Compound & Method & Remark & Result \\
\hline
amorphous As–Sb–Te (21 at.% As, 32 at.% Sb and 47 at.% Te) & r²SCAN+rVV10 & a learned potential made the glass; its conductivities tend to be high & Cahill–Pohl κ$_{min}$ at room temperature 0.26 W/m-K; Cahill-Pohl lower limit to the thermal conductivity at high T 0.27 W/m-K; compressional wave velocity 2.36 km/s; transverse sound velocity v$_{t}$ 1.27 km/s \\
amorphous AlSiBaO$_{x}$ (Al:Si:Ba = 39:35:26) & r²SCAN+rVV10 & a learned potential made the glass & high-frequency dielectric constant ε$_{∞}$ 2.63; relative permittivity ε$_{r}$ (static) 9.11 \\
amorphous AlGeSiO$_{x}$ (Al:Ge:Si = 71:21:8) & r²SCAN & a learned potential made the glass & DC dielectric constant 8.334 \\
amorphous HfYZrO$_{x}$ (Hf:Y:Zr = 50:31:19) & r²SCAN+rVV10 & a learned potential made the glass & ρ 7.441 g/cm³; modulus of elasticity 142.600 GPa; average number of nearest neighbors per cation 6.457; mean bond length 2.175 Å; per-atom formation energy -3.780 eV atom⁻¹ \\